Computed values

Task: estimate the HISS result for rhombohedral VRuTe3 (R-3).
Answer: computed electronic band gap 0.00 eV

Task: estimate the PET-MAD-S 1.6 (machine-learned potential) result for orthorhombic Ba4Cu4P2SbAs (Imm2).
Answer: E_form -0.87 eV/atom

Task: estimate the PET-OMat-S (machine-learned potential) result for hexagonal Ti3Pt3Ge2Si (P-62m).
Answer: E_form -0.81 eV/atom

Task: estimate the r²SCAN result for a Ge_As center in SC16 GaAs (1/16 substitution).
Answer: lattice parameter along the a axis 6.955 Å, average distance from the dopant site to its 4 nearest neighbors 2.463 Å and change in average atomic volume -0.315 %

Q: What does r²SCAN give for a (110)-oriented surface of tetragonal ordered InP0.5Sb0.5 (I-42d) (slab thickness = 4.4 Å)?
A: The surface energy per unit area is 0.44 J m⁻².

Q: What does PBEsol give for the (001) surface of CoNi (C2/m) (15.1 Å film)?
A: The magnetic moment per atom is 1.17 Bohr magnetons per atom.

Q: What does PBEsol give for the (100) surface of LaOsGe3 (I4mm) (13.2 Å film)?
A: The vacuum work function is 4.20 eV.

Q: What does PBEsol give for a Li_Pd center (4-fold site) in tetragonal ScPd7Ga2 (I4/mmm) (Li doping level: 14.3%)?
A: The DOS within ~0.4 eV of E_F is 0.332 states/eV per atom.

Task: estimate the B1WC result for a Hf_Ca center in monoclinic CaWO4 (C2/c) (1/4 substitution) (remark: doubtful: the moment doesn't fit the electron count, so bands are partly filled on this k-mesh).
Answer: computed maximum gap around the Fermi energy 3.137 eV, computed highest occupied to lowest unoccupied eigenvalue gap 0.000 eV, total spin magnetic moment of the cell 1.5 Bohr magnetons and largest on-site spin moment 0.759 Bohr magnetons

Task: estimate the LDA result for a free-standing 2D crystal of triclinic ordered SnS1.5Se0.5 (P-1) (2L).
Answer: computed direct band gap 1.090 eV

Q: What does HSE06 give for a (010)-oriented surface of monoclinic MgBe2S3 (Cc) (slab thickness = 5.5 Å)?
A: The surface energy per unit area is 0.62 J m⁻².

Q: What does r²SCAN give for a Nb_Hf center in hexagonal Hf2MnCo3 (P63/mmc) (1/12 substitution) (remark: not the ground state)?
A: The substitution energy E_sub is 0.72 eV.

Task: estimate the r²SCAN result for a Cr_Mo center in trigonal V2WMoTe8 (P3m1) (1/4 substitution) (remark: doubtful).
Answer: total spin magnetic moment of the cell 8 Bohr magnetons and largest on-site spin moment 2.491 Bohr magnetons

Task: estimate the PBEsol result for Pd4Au3Al (I4/mmm) (remark: without LO-TO splitting).
Answer: maximum zone-center phonon frequency (no LO-TO splitting) 234 cm⁻¹

Task: estimate the HSE06+D3(BJ) result for a neutral O vacancy in AsOF (Pna21) (24-atom cell).
Answer: computed maximum gap around the Fermi energy 3.841 eV and computed highest occupied to lowest unoccupied eigenvalue gap 3.841 eV

Task: estimate the PBEsol result for hexagonal Ti2Ta (P6/mmm).
Answer: DOS within ~0.2 eV of E_F 1.310 states/eV per atom, mean Fermi speed 2.844 10⁵ m/s, shear modulus (VRH average) 41.24 GPa, Hill-averaged Young's modulus 113.3 GPa, single-crystal elastic constant C11 203.4 GPa and single-crystal elastic constant C12 140.3 GPa

Task: estimate the r²SCAN+rVV10 result for a Bi_Ni center in Cr3Si-type V3Ni (1/8 substitution).
Answer: substitution energy E_sub 2.18 eV

Q: What does evGW0@PBEsol give for a neutral S vacancy in Zn4STe3 (Amm2) (32-atom cell)?
A: The computed maximum gap around the Fermi energy is 1.721 eV and the computed highest occupied to lowest unoccupied eigenvalue gap is 1.721 eV.

Q: What does PBEsol give for Ta5Nb4Ru (P4/mmm)?
A: The cell volume per atom is 17.1 Å^3/atom.

Task: estimate the r²SCAN result for tetragonal YHfNi (P4/nmm).
Answer: lattice parameter along the a axis 4.494 Å and c-axis lattice parameter 6.386 Å

Task: estimate the r²SCAN result for a (001)-oriented surface of triclinic AgCu3In (P-1) (slab thickness = 12.1 Å).
Answer: vacuum work function 4.35 eV

Q: What does WC give for monoclinic Cd2Ge2P3As (C2)?
A: The directionally averaged hole effective mass (harmonic mean) is 0.093 m_0.

Q: What does r²SCAN give for a (100)-oriented surface of tetragonal U2Ir2In (P4/mbm) (slab thickness = 7.6 Å) (remark: doubtful: it includes the strain energy of another functional's geometry)?
A: The surface energy per unit area is 1.66 J m⁻².

Task: estimate the r²SCAN result for a Cr_Al center in Heusler NbRu2Al (1/8 substitution).
Answer: lattice parameter along the a axis 6.157 Å, average distance from the dopant site to its 8 nearest neighbors 2.671 Å and change in average atomic volume 0.156 %

Q: What does r²SCAN give for a W_Si center in zircon (ZrSiO4) (1/6 substitution)?
A: The lattice parameter along the a axis is 6.653 Å, the c-axis lattice parameter is 6.142 Å, the average distance from the dopant site to its 4 nearest neighbors is 1.865 Å and the change in average atomic volume is 3.368 %.

Q: What does PBEsol give for a Sn_Al center in hexagonal Ti6RuAlC4 (P-6m2) (1/4 substitution)?
A: The DOS within ~0.4 eV of E_F is 0.380 states/eV per atom.

Q: What does EV93 give for a (0001)-oriented surface of hexagonal BaMn3As3 (P63/m) (slab thickness = 10.2 Å) (remark: doubtful)?
A: The magnetic moment per atom is 0.11 Bohr magnetons per atom.

Task: estimate the r²SCAN result for rhombohedral Ba8AuAg3 (R-3m).
Answer: DOS within ~0.4 eV of E_F 1.032 states/eV per atom

Task: estimate the r²SCAN+SOC result for a (10-10)-oriented surface of trigonal Pt2Ga2Al (P-3m1) (slab thickness = 11.0 Å) (remark: doubtful: it includes the strain energy of another functional's geometry).
Answer: surface energy per unit area 1.63 J m⁻²

Task: estimate the LDA result for tetragonal NiAu3 (P4/mmm).
Answer: DOS within ~0.4 eV of E_F 0.940 states/eV per atom

Task: estimate the PBEsol result for a neutral v_Sc center in tetragonal ScIrAu2 (P4/mmm) (32-atom cell, chemical potentials of the pure elements).
Answer: defect formation energy 4.32 eV

Task: estimate the LDA result for a neutral Va_Zr center (11-fold site) in trigonal Zr6VSb2 (P31m) (simulation box of 27 atoms).
Answer: DOS within ~0.4 eV of E_F 0.979 states/eV per atom